Q: What does DFT (r2SCAN) give for CaIr2Al9 (P6/mmm)?
A: The absorption of a small sphere in water (400 to 700 nm) is 8.6 μm²/μm³ and the absorption of a small sphere in water (700 to 1350 nm) is 3.9 μm²/μm³.

Task: estimate the r2SCAN+rVV10 result for FrLaHgTe3 (Cmcm).
Answer: mean Bader basin volume (Fr) 44.2 Å³, mean Bader basin volume (Hg) 27.7 Å³, mean Bader basin volume (La) 23.3 Å³ and mean Bader basin volume (Te) 47.9 Å³

Q: What does r2SCAN+rVV10 shifted to the HSE06 gap give for S2I2O11 (Pna21)?
A: The refractive index at long wavelengths is 1.89, the electronic permittivity is 3.59, the refractive index at 589 nm is 1.94, the birefringence at long wavelengths is 0.091, the birefringence at 589 nm is 0.106 and the Abbe number is 25.

Q: What does DFT (r2SCAN) give for BaPtO3 (C2/m)?
A: The elastic constant (C44) is 10.0 GPa, the elastic constant (C55) is 32.4 GPa, the elastic constant (C66) is 32.0 GPa, the elastic constant (C15) is 18.1 GPa, the elastic constant (C25) is 5.6 GPa and the elastic constant (C35) is -14.9 GPa.

Task: estimate the DFT (r2SCAN) result for Zr5Pb3Sn (P63/mcm).
Answer: electrons per atom (filled shells, Sn 5s) 1.3, band centre from the Fermi level (filled shells, Sn 5s) -8.00 eV, electrons per atom (filled shells, Sn 5p) 2.8 and band centre from the Fermi level (filled shells, Sn 5p) -3.01 eV

Task: estimate the DFT (r2SCAN) result for Ti8MnCu3 (P4/mmm).
Answer: interband ε2 (0.5 eV) 76, interband ε2 (0.75 eV) 47, interband ε2 (1 eV) 36, interband ε2 (1.25 eV) 35, interband ε2 (1.5 eV) 30 and interband ε2 (2 eV) 27

Task: estimate the DFT (r2SCAN) result for Cu10Si3 (P63/m).
Answer: resistivity times mean free path along worst axis 13.3 ×10⁻¹⁶ Ω m²

Q: What does DFT (r2SCAN) give for KSmHP3O10 (P-1)?
A: The quadrupole coupling size (H) is 0.161 MHz and the highest NQR line (H) is 0.126 MHz.

Q: What does DFT (r2SCAN) give for NaLi2Bi (Fm-3m)?
A: The mean Bader basin volume (Na) is 10.2 Å³, the mean Bader basin volume (Li) is 4.2 Å³ and the mean Bader basin volume (Bi) is 65.5 Å³.

Task: estimate the DFT (r2SCAN) result for RbPbPaO5 (C2/c).
Answer: hole mass (along c) 0.61 m_e, hole mass (along b) 6.0 m_e and hole mass (normal to the bc plane) 14 m_e

Task: estimate the DFT (r2SCAN) result for Nb5RuIr4 (P4/mmm).
Answer: resistivity times mean free path along worst axis 10.4 ×10⁻¹⁶ Ω m²

Q: What does r2SCAN+U shifted to the HSE06 gap give for Sr8Mg3FeMo4O24 (C2/m)?
A: The refractive index at long wavelengths is 2.35, the electronic permittivity is 5.53, the refractive index at 589 nm is 2.22, the birefringence at long wavelengths is 0.167, the birefringence at 589 nm is 0.256 and the onset of direct absorption at 1 per μm is 1.29 eV.

Task: estimate the DFT (r2SCAN) result for HoTm2YN4 (P2/m).
Answer: electron mass (at 2° from [10−1]) 0.21 m_e and electron mass (across that direction) 0.20 m_e

Q: What does DFT (r2SCAN) give for Sc6PuO12 (R-3)?
A: The sizes of spin moments (with spin-orbit coupling, Pu) is 1.83 μB and the net spin moment (with spin-orbit coupling) is 1.87 μB per formula unit.

Task: estimate the hybrid DFT (HSE06) result for spinel ZnFe2O4.
Answer: calculated least direct gap 2.86 eV
When it is measured, the smallest direct gap is 2.3 eV (spinel, optical).

Q: What does hybrid DFT (HSE06) give for LiTl2USe4 (P2/m)?
A: The calculated band gap is 1.25 eV.

Task: estimate the DFT (r2SCAN) result for Y4Ga2Te (I-42d).
Answer: field gradient Vzz (Te) 11.6 ×10²¹ V/m² and field gradient's asymmetry (Te) 0.00

Q: What does DFT (r2SCAN) give for Y3Ag2Si3 (Cmcm)?
A: The volume is 20.5 Å³ per atom.

Q: What does r2SCAN+U give for Ba2Ni(BO3)2 (C2/m)?
A: The bulk modulus is 98 GPa.

Q: What does DFT (r2SCAN) give for HfZr3O8 (P-1)?
A: The elastic constant (C44) is 88.8 GPa, the elastic constant (C55) is 132 GPa, the elastic constant (C66) is 91.5 GPa, the elastic constant (C14) is -0.3 GPa, the elastic constant (C15) is -2.0 GPa and the elastic constant (C16) is -47.7 GPa.

Q: What does DFT (r2SCAN) give for FeNi2Rh5 (I4/mmm)?
A: The bulk modulus is 237 GPa.

Q: What does DFT (r2SCAN) give for Li2ZnGeO4 (Pmn21)?
A: The distance to the next valence band is 0.00 eV.

Task: estimate the r2SCAN+U result for Fe2InO4 (C2/m).
Answer: magnetic moment 0.00 μB per atom

Q: What does r2SCAN+U give for Rb2Pu3AsO12 (P-1)?
A: The other spins edge below the valence band top is 0.59 eV and the other spins edge above the conduction band bottom is 0.67 eV.